Calculated properties

* AlBN2 in Pmm2, orthorhombic, at 2 GPa: GLLB-SC CBM effective mass 0.48 m_0
* HgPNI2 in Amm2, orthorhombic, at 2 GPa: DFT (LDA) (remark: doubtful: the k-points may have missed a band edge, or a crossing of bands) CBM effective mass 0.66 m_0